When ordered In0.5Al0.5Sb in No. 160 is calculated with DFT-r2SCAN, the lattice constant a is 4.499 Å and the lattice constant c is 22.06 Å.

When Ga3NPAs in No. 156 is calculated with SevenNet-l3i5 (machine-learned potential), the elastic constant C44 is 29.35 GPa.

We ran DFT-r2SCAN on PbSrTi2O6 in No. 123 and found that its computed band gap is 2.3 eV. In the lab, Pb0.5Sr0.5TiO3 (alloy) shows an optical gap of 3.55 eV (film).

When Sc3In2N5 in Immm is calculated with DFT-PBEsol, the energy of formation is -1.2 eV per atom.

We ran HSE06@PBE on the (11-20) surface plane of Ga2S3 in No. 167 (9.3 Å thick) and found that its electron affinity is 5.5 eV.

We ran AM05 on a neutral vacant Cs site (VCs) in CsCl-type CsH in No. 221 (Cs-rich environment, 32 atoms per supercell) (remark: doubtful: it includes the strain energy of another functional's geometry) and found that its defect formation energy is 2.2 eV.

When a neutral vacant Zn site (VZn) (site 3 of 5) in MgZn5O6 in No. 156 (36-site supercell) is calculated with revPBE (remark: doubtful: the moment doesn't fit the electron count, so bands are partly filled on this k-mesh), the net spin moment of the cell is 1.767 μB and the largest spin moment on one atom is 0.306 μB.

We ran DFT-PBE on the (11-20) surface of BaCuP in P63/mmc (8.5 Å film) and found that its electron affinity is 2.4 eV.

We ran DFT (LDA) on the (110) surface plane of CrS2 in No. 122 (5.4 Å thick) and found that its density of states within about 0.2 eV of the Fermi level is 0.627 states/eV per atom, its spin polarisation near the Fermi level is 71.92 % and its largest spin moment on one atom is 2.871 μB.

We ran DFT-PBE on Sr2TiSnO6 in No. 225 (remark: doubtful: the cell and its end members may not have kept one structure) and found that its energy of mixing from SrTiO3 and SrSnO3 in the Pm-3m structure is -2.322 meV/atom.

We ran DFT-r2SCAN on O-site F (FO) in layered LiNbO2 (site fraction 1/16) (remark: doubtful) and found that its net spin moment of the cell is 0.120 μB and its largest spin moment on one atom is 0.028 μB.

We ran PBE+D3(BJ) on a two-dimensional crystal of ZrPtSe4 in No. 10 (N = 4 layers) (remark: doubtful: the cells may differ in a second way, such as a distortion that only some of them made, so their differences needn't come from the stated change) and found that its cleavage energy is -0.1 J/m².